With DFT (r2SCAN), we obtain for HfIr2 [Fm-3m] a formation energy from the elements of -0.2 eV per atom. With r²SCAN+rVV10, we obtain for Be3F9MgNO [P3c1] a formation energy from the elements of -3.0 eV per atom. With r²SCAN+rVV10, we obtain for AuScS2 [R-3m] a formation energy from the elements of -1.4 eV per atom. With HSEsol, we obtain for As4BeHgSi2 [I-4] a formation energy from the elements of -0.2 eV per atom.